First-principles data

Q: What does AM05 give for Nb₂V₃Ru in Cmmm (remark: doubtful: it includes the strain energy of another functional's geometry)?
A: The E_form is -0.1 eV atom⁻¹.

Q: What does r2SCAN+D3(BJ)-ATM give for ScSeS in P2₁ (remark: doubtful: it includes the strain energy of another functional's geometry)?
A: The E_form is -1.7 eV atom⁻¹.

Q: What does PBEsol give for Cs₂HfBrCl₄I in I4mm?
A: The E_form is -1.9 eV atom⁻¹.

Task: estimate the r2SCAN+D3(BJ) result for ordered Sb₂Se₂Te₀.₅S₀.₅ in C2/m.
Answer: E_form -0.2 eV atom⁻¹

Q: What does LDA give for Ba5Ta4O15 in P-3m1 (remark: doubtful: it includes the strain energy of another functional's geometry)?
A: The E_form is -3.4 eV atom⁻¹.

Task: estimate the HSE06 result for Ti5Rh4Pt in P4/mmm (remark: doubtful: it includes the strain energy of another functional's geometry).
Answer: E_form -0.9 eV atom⁻¹

Q: What does HSE06 give for ordered Mg₀.₄Cd₀.₆Se₀.₄Te₀.₆ in Imm2?
A: The E_form is -0.8 eV atom⁻¹.

Task: estimate the LDA result for MgAgF4 in P21/c (remark: doubtful: it includes the strain energy of another functional's geometry).
Answer: E_form -2.5 eV atom⁻¹